Calculated properties

HSE gives Sn2Ge (P42/ncm) a calculated E_gap of 0.81 eV.

HSE gives tetragonal In2MgGeP4 (I-4, No. 82) a calculated E_gap of 1.66 eV.

DD-r2SCANH with spin-orbit coupling gives monoclinic Nb2TaTeIBr3Cl3 (Cm, No. 8) a calculated E_gap of 1.79 eV.

r²SCAN gives hexagonal Pb2Ba3Si3O11 (P-6, No. 174) a calculated E_gap of 3.42 eV.

HSE predicts that monoclinic Bi2Ge4Se5S2 (Cm, No. 8) has a calculated E_gap of 0.76 eV.

DD-RSH-CAM predicts that orthorhombic Be2MgO3 (Imm2, No. 44) has a calculated E_gap of 8.97 eV.

r²SCAN predicts that orthorhombic FeNi2O4 (Cmmm, No. 65) has a calculated E_gap of 0.66 eV.

GW (G0W0@r2SCAN) predicts that BeBON (R3m) has a calculated E_gap of 7.60 eV.

HSE gives trigonal Be2MgP2 (P-3m1, No. 164) a calculated E_gap of 1.27 eV.

HSE predicts that hexagonal Ag3Eu6TlTe14 (P6_3/mcm, No. 193) has a calculated E_gap of 1.08 eV.

r²SCAN gives tetragonal In2Zr (I4_1/amd, No. 141) a calculated E_gap of 0.00 eV.

HSE predicts that hexagonal InLa3SiTe7 (P6_3, No. 173) has a calculated E_gap of 0.68 eV.

r2SCAN+U predicts that monoclinic V2TlO5 (P2_1/c, No. 14) has a calculated E_gap of 1.66 eV.

HSE predicts that monoclinic Ga2Se5 (C2, No. 5) has a calculated E_gap of 2.09 eV.

HSE predicts that BaDyAgTe3 (Cmcm) (remark: 4f levels left out) has a calculated E_gap of 1.31 eV.

r2SCAN0 predicts that orthorhombic W3Y2O12 (Pba2, No. 32) has a calculated E_gap of 6.97 eV.

HSE predicts that orthorhombic SnCs5SbP2 (Pnma, No. 62) has a calculated E_gap of 1.41 eV.

r²SCAN predicts that rhombohedral HfMgO3 (R3c, No. 161) has a calculated E_gap of 5.91 eV.

HSE gives rhombohedral BiYTe3 (R-3m, No. 166) a calculated E_gap of 1.03 eV.

r2SCAN+rVV10 gives monoclinic InDyI3Br (Pc, No. 7) (remark: 4f levels left out) a calculated E_gap of 2.62 eV.

HSE gives hexagonal Ta7BiO19 (P-6c2, No. 188) a calculated E_gap of 4.45 eV.

HSE gives orthorhombic ZnCu2BSe3Br (Pmn2_1, No. 31) a calculated E_gap of 1.58 eV.

r²SCAN gives GeSi8As7 (P2/m) a calculated E_gap of 1.54 eV.

r2SCAN+rVV10 predicts that monoclinic SnPbS2 (P2_1/c, No. 14) has a calculated E_gap of 1.30 eV. In the lab, SnPbS2 (Pnma) shows an optical gap of 1.05 eV.

r2SCAN+U predicts that rhombohedral Ta3MgCu4O12 (R3, No. 146) has a calculated E_gap of 1.03 eV.

HSE predicts that monoclinic ordered BaSb1.5As0.5 (Pm, No. 6) has a calculated E_gap of 0.00 eV.

DD-r2SCANH with spin-orbit coupling predicts that HgGeF6 (P42/m) has a calculated E_gap of 6.77 eV.

r2SCANh gives orthorhombic GaMgON (Pca2_1, No. 29) a calculated E_gap of 3.38 eV.

HSE gives triclinic Ac8Y7TmO24 (P1, No. 1) (remark: 4f levels left out) a calculated E_gap of 5.33 eV.

vdW-DF-cx gives monoclinic GeSeS (P2_1/c, No. 14) a calculated E_gap of 1.48 eV.

optB86b-vdW gives rhombohedral ordered Ta0.5Nb0.5S2 (R3m, No. 160) a calculated E_gap of 0.00 eV.

HSE predicts that monoclinic Hg3S2O7 (C2/c, No. 15) has a calculated E_gap of 3.03 eV.